Ag(C8H6ON4S)(PF6) (Cm) by r²SCAN+rVV10 -> electron effective mass along [010] 1.1 m_0, electron m* at 4° relative to the c axis 5.6 m_0
Mg3PdIn (C2/m) by DFT (r2SCAN) -> volume per atom 20.6 Å3/atom
PtGaGe (F4̄3m) by DFT (r2SCAN) -> shortest Pt–Ga distance 2.58 Å, shortest Pt–Ge distance 2.58 Å
C₁₁H₉N₃O₂ (P2₁) by r²SCAN+rVV10 shifted to the HSE06 gap -> static index of refraction (electronic only) 2.00, electronic contribution to the dielectric constant 3.99, real refractive index (589 nm) 2.31, optical birefringence (λ → ∞) 0.787, Δn(589 nm) 1.346, photon energy hν at the 1 per micron onset of direct absorption 2.47 eV
BaIr₂GaAs (I4mm) by DFT (r2SCAN) -> enthalpy of formation -0.72 eV per atom
NiAuF (Pmn21) by DFT (r2SCAN) -> mean atoms-in-molecules (AIM) basin volume for Ni 10.6 Å3, mean atoms-in-molecules (AIM) basin volume for Au 20.9 Å3, mean atoms-in-molecules (AIM) basin volume for F 11.8 Å3
PrCo2Ge2 (I4/mmm) by DFT (r2SCAN) -> enthalpy of formation -0.53 eV per atom
Zr₃Ga (I4/mmm) by DFT (r2SCAN) -> Drude plasma frequency 3.87 eV, RMS Fermi velocity 3.79 ×10⁵ m/s, resistivity–mean free path product (ρλ) 13.5 ×10⁻¹⁶ Ω m², lowest Drude plasma frequency 2.62 eV, maximum Drude plasma frequency 4.36 eV, resistivity × MFP along the best axis 11.0 ×10⁻¹⁶ Ω m²
C13H13NO2 (P-1) by r²SCAN+rVV10 -> principal component of the electric field gradient at the nitrogen site -9.16 ×10²¹ V/m², η_Q(N) 0.15, magnitude of the N quadrupole coupling constant 4.53 MHz, highest zero-field quadrupole resonance frequency of the N nuclei 3.56 MHz
Sr₂InRuO₆ (Fm3̄m) by DFT (r2SCAN) -> magnetic moment per atom 0.00 μB/atom
Y₂Cu₄InGe₃ (P4̄m2) by DFT (r2SCAN) -> volume per atom 17.4 Å3/atom
RbK₂CrF₆ (P2₁/c) by r²SCAN+U -> average electron effective mass 17.00 m_0
LaPt₂Au₃ (P6/mmm) by DFT (r2SCAN) -> 450 nm reflectance 55 %, 550 nm reflectance 59 %, 633 nm reflectance 59 %, 650 nm reflectance 60 %
Rb3YF6 (Fm-3m) by r²SCAN+SOC -> VB spin splitting 0.00 meV, spin-splitting parameter α of the valence band 0.00 eV Å, spin-splitting energy ΔE (CB) 0.00 meV, coefficient α of the linear-in-k spin splitting in the conduction band 0.00 eV Å
SrAgF6 (P-1) by DFT (r2SCAN) -> highest spin moment in any atom-centred sphere 0.37 μB
CuZnS₂ (R3m) by DFT (r2SCAN) -> imaginary part of the interband dielectric function at 0.5 eV 31, imaginary part of the interband dielectric function at 0.75 eV 13, imaginary part of the interband dielectric function at 1 eV 6.9, imaginary part of the interband dielectric function at 1.25 eV 4.9, imaginary part of the interband dielectric function at 1.5 eV 1.6, imaginary part of the interband dielectric function at 2 eV 0.43